Relaxed structures from a DFT study of N on O's site next to Si on Ga's site in InGaZnO4 (P2/m)

They can include metastable forms and reference structures, such as a clean host or a free molecule. Learned potentials proposed many of the starting structures, and made any amorphous part.

A periodic cell (Ga23In24NO95SiZn24, charge +1, net moment 1 μB), relaxed in HSE06:
168
Lattice="-6.6269 -7.6318 8.5523 -6.6422 7.5823 -8.6074 -3.3892 -9.5682 -8.6349" pbc="T T T"
O -9.956 -1.957 -14.946
O -13.353 -5.813 -12.821
O -6.687 -5.801 -12.806
O -8.357 -2.927 -12.797
O -9.989 -0.078 -12.803
O -10.004 -5.775 -12.696
O -11.652 -2.911 -12.684
O -8.321 2.808 -12.654
In -11.676 -4.84 -11.698
In -8.358 -4.831 -11.698
In -10.004 -1.979 -11.67
In -6.691 -1.965 -11.673
In -8.333 0.893 -11.651
O -11.697 -6.753 -10.694
O -6.728 -3.883 -10.668
O -8.365 -1.028 -10.667
O -8.373 -6.722 -10.555
O -10.009 -3.877 -10.562
Zn -11.675 -6.745 -8.706
Zn -6.698 -3.859 -8.686
Zn -8.345 -1.002 -8.683
Ga -13.344 -9.634 -8.635
Ga -6.74 -9.607 -8.597
Ga -14.993 -6.763 -8.611
Ga -8.381 -6.735 -8.611
Zn -5.049 -6.716 -8.64
Ga -10.028 -3.871 -8.622
Ga -5.028 -0.996 -8.594
Ga -6.679 1.852 -8.59
Zn -6.644 7.568 -8.615
O -13.384 -7.75 -8.433
O -6.774 -7.717 -8.403
O -8.415 -4.849 -8.399
O -10.082 -1.979 -8.427
O -6.717 3.735 -8.377
O -9.972 -7.674 -8.314
O -11.619 -4.804 -8.312
O -4.985 -4.765 -8.271
O -6.631 -1.92 -8.289
O -8.299 0.942 -8.304
O -13.361 -9.644 -6.483
O -6.754 -9.612 -6.454
O -15.016 -6.771 -6.485
O -10.048 -3.868 -6.458
O -11.698 -0.967 -6.517
O -9.958 -9.563 -6.361
O -11.604 -6.692 -6.364
O -8.401 -6.747 -6.448
O -3.398 -3.848 -6.426
O -8.275 -0.957 -6.354
O -5.048 -1.004 -6.44
O -6.702 1.829 -6.443
O -9.954 1.875 -6.385
O -8.357 4.683 -6.42
O -4.964 -6.673 -6.326
O -13.247 -3.819 -6.346
O -6.618 -3.809 -6.312
O -4.903 4.75 -6.293
Ga -14.966 -10.564 -6.188
Ga -8.354 -10.539 -6.157
Ga -10.001 -7.679 -6.172
Ga -11.639 -4.809 -6.162
Ga -5 -4.781 -6.151
Ga -6.655 -1.921 -6.159
Zn -11.661 -10.573 -6.1
Zn -5.039 -10.526 -6.063
Zn -13.309 -7.701 -6.092
Zn -6.693 -7.668 -6.079
Ga -3.346 -7.653 -6.14
Zn -8.343 -4.802 -6.091
Zn -9.999 -1.93 -6.078
Ga -8.315 0.921 -6.145
Zn -3.336 -1.906 -6.04
Zn -4.981 0.927 -6.048
Zn -6.637 3.772 -6.049
O -8.353 -10.539 -4.211
O -10.017 -7.689 -4.224
O -11.643 -4.823 -4.216
O -5.011 -4.8 -4.195
O -13.298 -1.937 -4.23
O -6.661 -1.906 -4.213
O -8.325 0.925 -4.203
O -11.645 -10.552 -4.11
O -13.293 -7.677 -4.106
O -6.659 -7.632 -4.08
O -8.297 -4.807 -4.089
O -9.961 -1.933 -4.089
O -3.306 -1.905 -4.052
O -4.948 0.956 -4.061
O -9.994 -13.393 -4.036
O -11.614 0.924 -4.04
In -6.659 -3.809 -3.167
In -11.675 -12.448 -3.077
In -8.345 -12.431 -3.066
In -10.008 -9.591 -3.102
In -6.687 -9.567 -3.091
In -11.655 -6.728 -3.093
In -8.366 -6.732 -3.136
In -4.986 -6.712 -3.132
In -13.296 -3.868 -3.118
In -9.98 -3.86 -3.097
In -3.345 -3.831 -3.052
In -11.627 -1.005 -3.066
In -8.315 -0.982 -3.079
In -4.99 -0.968 -3.064
In -6.643 1.878 -3.07
In -1.676 -0.976 -2.994
In -9.955 1.865 -3.044
In -3.333 1.893 -2.988
O -11.708 -14.358 -2.071
O -6.7 -11.48 -2.086
O -8.36 -8.625 -2.102
O -9.994 -5.783 -2.094
O -3.394 -5.762 -2.051
O -11.656 -2.929 -2.098
O -5.04 -2.902 -2.08
O -6.668 -0.037 -2.073
O -10.003 -11.475 -1.96
O -11.653 -8.637 -1.983
O -5.023 -8.58 -1.953
O -13.299 -5.772 -1.98
O -8.292 -2.91 -1.979
O -8.339 -14.334 -1.946
O -6.645 -5.735 -1.936
O -1.675 -2.882 -1.923
O -9.952 -0.049 -1.947
O -3.34 -0.025 -1.907
Si -6.679 -5.817 -0.254
Zn -6.683 -11.48 -0.1
Zn -8.32 -8.605 -0.114
Zn -9.939 -5.76 -0.105
Zn -3.368 -5.711 -0.07
Zn -11.632 -2.913 -0.11
Zn -5.02 -2.93 -0.075
Zn -6.64 -0.046 -0.082
Ga -10.004 -11.475 -0.021
Ga -5.062 -8.604 -0.02
Ga -8.318 -2.946 -0.029
Ga -1.686 -2.878 0.025
O -8.074 -6.607 0.072
O -5.277 -6.648 0.09
N -6.695 -4.086 0.077
O -8.397 -12.457 0.18
O -10.032 -9.583 0.171
O -11.675 -6.742 0.156
O -8.348 -1.06 0.184
O -1.729 -1.001 0.227
O -9.96 -15.267 0.273
O -6.639 -9.542 0.29
O -9.93 -3.83 0.285
O -3.289 -3.787 0.315
O -11.557 -0.985 0.299
O -4.944 -0.985 0.322
O -8.289 -2.956 2.118
O -8.248 -8.495 2.197
O -9.842 -5.751 2.175
O -6.715 -5.735 2.182
O -4.943 -2.86 2.284
Ga -6.645 -9.515 2.436
Ga -9.915 -3.853 2.437
Zn -8.32 -12.411 2.516
Ga -3.317 -3.816 2.481
Ga -8.257 -6.662 2.592
Zn -5.028 -6.644 2.607
Zn -6.62 -3.843 2.654
O -8.296 -6.689 4.473
In -6.625 -5.73 5.621
O -6.654 -7.667 6.556
